Simulation summary

According to HISS, Ge on Si's site near the interface of SiO2 on Si0.5Ge0.5(001) strained to Si (5.8 Å into the amorphous SiO2 from interface 1, at a site bonded to 4 O, Fermi level at the VBM of Si0.5Ge0.5, against Ge and Si) (remark: one site in one model; not checked against measurements) has a formation energy of the 0 charge state of 3.90 eV. At the DFT-HSE06 level, a near-interface carbon interstitial in Al2O3/4H-SiC(0001) (3.1 Å into the amorphous Al2O3 from interface 1, the Si face, (0001), of 4H-SiC against Al2O3, bonded to 1 Al + 2 O at charge +2, bonded to 4 Al at charge -4, Fermi level at the VBM of 4H-SiC, against graphite) (remark: one site in one model; its depth differs with its charge; not checked against measurements) shows a formation energy of the +2 charge state of 1.92 eV and a formation energy of the +1 charge state of 3.02 eV. At the DFT-r2SCAN level, O interstitial near the amorphous La2O3/amorphous SiO2 interface (4.4 Å into the amorphous La2O3 from interface 1, bonded to 2 La + 1 Si at charge +2, bonded to 2 La + 1 Si at charge -2, Fermi level at the VBM of amorphous La2O3, against O2 molecules) (remark: one site in one model; the defect moves or rebonds away from this site; its depth differs with its charge; not checked against measurements) shows a formation energy of the +2 charge state of -1.48 eV. According to optB88-vdW//rev-vdW-DF2, the SiH2Cl/CoSi(100) adsorption system (Co/Si-terminated, 4.3 PF3/nm² preadsorbed) (surface cell area 1.17 nm²) (remark: the same calculation in rev-vdW-DF2 missed its lab check on clean surfaces) has a formation energy taking SiH4(g), HCl(g) and H2(g) as reference states of -1.73 eV and an adsorption energy penalty vs. the clean surface (positive = weaker binding) of 0.39 eV. At the rev-vdW-DF2 level, AlHCl adsorbed on Al-terminated NiAl(100) (remark: this method missed its lab check) shows a formation energy referenced to solid aluminum and HCl gas of -2.47 eV. At the DFT-HSE06 level, a-In-Ga-O (In:Ga = 1:2) containing an Cl_i defect (at a site where it relaxes in charge state -1 to a chloride ion with one Cl–Ga bond of 2.62 Å and two Cl–In bonds of 2.81 and 2.83 Å, Fermi level at the CBM, relative to ½Cl2) (remark: a learned potential made the glass; not checked against measurements; one site in one model) shows an energy required to form the defect in charge state -1 of -0.68 eV. According to rev-vdW-DF2, H/Mo3Si(110) (adatom, Si-terminated surface, preadsorbed Cl at 8.9 nm⁻²) (surface cell area 1.35 nm²) (remark: this method missed its lab check on clean surfaces) has a reaction energy of formation from gaseous H2 of -0.23 eV and an adsorption energy penalty vs. the clean surface (positive = weaker binding) of -0.14 eV. At the optB88-vdW//rev-vdW-DF2 level, H* on Si-terminated CoSi2(111) with PF3* preadsorbed at a coverage of 1.8 nm⁻² (surface cell area 1.12 nm²) (remark: the same calculation in rev-vdW-DF2 missed its lab check on clean surfaces) shows a reaction energy of formation from gaseous H2 of -0.22 eV and an adsorption energy penalty vs. the clean surface (positive = weaker binding) of 0.09 eV. According to DFT-HSE06, Hf_Ga defect near the interface between amorphous HfO2 and the amorphous InGaZnO4 beneath it (3.3 Å into the amorphous InGaZnO4 from interface 1, at a site bonded to 4 O, Fermi level at the VBM of amorphous InGaZnO4, against hcp Hf and α-Ga) (remark: one site in one model; not converged with the cell's size; a hybrid's energy for a metal is a doubtful reference; not checked against measurements) has a formation energy of the +1 charge state of -6.78 eV. According to optB88-vdW//rev-vdW-DF2, atomic H adsorbed on Si-terminated MnP-type RhSi(011) (axes b < a < c) precovered with 10.1 Si per nm² (surface cell area 1.58 nm²) (remark: the same calculation in rev-vdW-DF2 missed its lab check on clean surfaces; the surface itself rearranges; the search may have missed a lower arrangement of the layer) has a reaction energy of formation from gaseous H2 of -0.57 eV and an adsorption energy penalty vs. the clean surface (positive = weaker binding) of -0.25 eV. According to DFT-HSE06, the O2 interstitial in amorphous In-Ga oxide with a cation ratio of In:Ga = 3:1 (at a void-edge site hosting molecular O2 (S = 1) at q = 0, neither O coordinated to a metal, EF = EC, O2 gas reference) (remark: a learned potential made the glass; not checked against measurements, and a related check on crystals missed; without dispersion; one site in one model) has an energy required to form the defect in charge state 0 of 1.63 eV, an energy required to form the defect in charge state -1 of 1.23 eV and an energy required to form the defect in charge state -2 of 1.04 eV. According to rev-vdW-DF2, adsorbed cyclo-CCCHCHCHCH on the (100) surface of rhodium (remark: this method missed its lab check) has a formation energy with CH4(g) and H2(g) as reference states of 5.35 eV. At the HISS level, Al on Si's site near the interface of SiO2 on Si0.75Ge0.25(001) strained to Si (1.3 Å into the amorphous SiO2 from interface 1, at a site bonded to 4 O, Fermi level at the VBM of Si0.75Ge0.25, against fcc Al and Si) (remark: one site in one model; a hybrid's energy for a metal is a doubtful reference; not checked against measurements) shows a formation energy of the -1 charge state of 0.22 eV. According to optB88-vdW//rev-vdW-DF2, PF3-precovered (1.7 nm⁻²), Si-terminated NiSi2(111) with adsorbed SiH3SiH2 (surface cell area 1.15 nm²) (remark: the same calculation in rev-vdW-DF2 missed its lab check on clean surfaces; an adsorbed state may be short-lived) has a formation energy with SiH4(g) and H2(g) as reference states of -0.91 eV and an adsorption energy penalty vs. the clean surface (positive = weaker binding) of -0.16 eV. According to HSE06 (relaxed in HSE06), self-trapped holes (a peroxide at charge +2) in amorphous In-Ga oxide (In:Ga = 1:5) (on atoms within a few Å of an O site at the top of the valence band, originally bonded to Ga at 1.77 Å, Ga at 1.78 Å, Fermi level at the conduction band minimum, against the perfect film) (remark: a learned potential made the glass; not checked against measurements, and a related check on crystals missed; one site in one model) has an energy required to form the defect in charge state +2 of 4.10 eV and an energy required to form the defect in charge state +1 of 2.31 eV. According to RPBE//rev-vdW-DF2, the CF3C(O)O adsorbate on Ir(100) (remark: the same calculation in rev-vdW-DF2 missed its lab check) has an E_f (vs. H2O(g), CH4(g), HF(g), H2(g)) of 5.05 eV.